Calculations on As2O9Te2 in #167 with r2SCAN yield a total magnetic moment per atom of 0.00 Bohr magnetons per atom.
Calculations on a (211) slab of AuCu2PSe4 in #121 with r2SCAN yield a surface energy of 0.26 J m⁻².
Calculations on the (11-21) surface of LaPd2Cd3 in P6/mmm with r2SCAN yield a surface energy of 0.91 J m⁻².
With HSE06, we obtain for CsCuPSeTe2 in #14 a lattice thermal conductivity κ_a at 300 K (Boltzmann transport, HSE06 hybrid functional) of 0.47 W m⁻¹ K⁻¹, a κ_L along b at 300 K (BTE, HSE06) of 0.39 W m⁻¹ K⁻¹, a κ_L,c (300 K, BTE, HSE06) of 0.77 W m⁻¹ K⁻¹, a κ-weighted median phonon MFP (HSE06, BTE, 300 K) of 15.9 nm, a mean phonon thermal conductivity κ_ph at 300 K for isotopically pure material (Boltzmann transport, HSE06) of 0.46 W m⁻¹ K⁻¹ and a 4ph share of the total scattering rate of heat-carrying phonons at 300 K (HSE06 phonon BTE) of 14.0 %.
With r2SCAN, we obtain for AsSSc2 in #166 a cell volume per atom of 19.1 Å3/atom.
Calculations on BCF4NO3 in #2 with HSE06 yield a calculated band-gap energy of 4.06 eV.
Calculations on Hf2O12TlV3 in #167 with r2SCAN yield a total magnetic moment per atom of 0.00 Bohr magnetons per atom.
With r2SCAN+rVV10, we obtain for Au2Sn in P-3m1 a heat of formation of -0.04 eV atom⁻¹.
With r2SCAN, we obtain for BiMn in #194 a heat of formation of 0.00 eV atom⁻¹. When BiMn (NiAs type, P63/mmc) is measured, the formation enthalpy is -20.1 kJ/mol (298 K).
Calculations on wurtzite FLi in #186 with r2SCAN yield a total magnetic moment per atom of 0.00 Bohr magnetons per atom.
With r2SCAN, for the best-conducting or the mean polarisation, we obtain for La9Cu4Pd5O18 in P4/mmm a ħω_p of the lowest plasmon (most conductive polarisation or polarisation average) of 1.79 eV.
Calculations on AsBeGaTe in #160 with r2SCAN+rVV10 (remark: without LO-TO splitting) yield a highest phonon wavenumber at q = 0 (without LO–TO splitting) of 534 1/cm.
With r2SCAN+rVV10, we obtain for a (101) slab of Br5Pb2Tl in #140 a surface energy of 0.28 J m⁻².
With r2SCAN, we obtain for O14Si4SrTa2 in #8 a theoretical density of 4.36 g/cm³, an energy relative to the most stable decomposition products of 32 meV per atom and a cohesive energy (E_coh) of 6.73 eV atom⁻¹.
With HSE06, we obtain for GaGeLiP2S2Zn in #3 a calculated minimum direct energy gap of 2.27 eV, a theoretical density of 3.52 g/cm³ and an energy relative to the most stable decomposition products of 30 meV per atom.
With rev-vdW-DF2, we obtain for SbAs7Cl20 in P1 a heat of formation of -0.75 eV atom⁻¹.
With r2SCAN, we obtain for the (110) surface of CoNi8 in I4/mmm a workfunction of 4.89 eV.
Calculations on a (210) slab of In8O8Sn in #225 with r2SCAN yield a workfunction of 4.45 eV.
With r2SCAN+U, we obtain for GeO2 in I4/m (no spin) a bulk elastic modulus of 148 GPa. Measurements on GeO2 (tetragonal, P42/mnm) find a bulk modulus of 259 GPa.
With r2SCAN, we obtain for MgHfTiZnAl4 in Pmm2 a bulk elastic modulus of 102 GPa.
Calculations on YTiRuO6 in P21/m with derived from displacements and Berry phases for the dielectric response (r2SCAN) yield a lowest polar transverse optical phonon frequency ω_TO of 86 1/cm.
Calculations on NbO4V in #109 with r2SCAN+U+rVV10 yield a maximum local magnetic moment of 1.51 μ_B, a saturation magnetization of 0.35 T and an energy change from FM to the most stable non-FM ordering of 6 meV per magnetic atom.
With r2SCAN, we obtain for a (10-13) slab of AsGeO6Y in #163 a surface energy of 1.34 J m⁻².
With the Bethe-Salpeter equation for an X-ray absorption spectrum (on r2SCAN's bands), we obtain for F11Ga3N2O2 in #14 (element: N) a σ_abs at the first N K-edge XAS peak (BSE) of 16.89 Mb.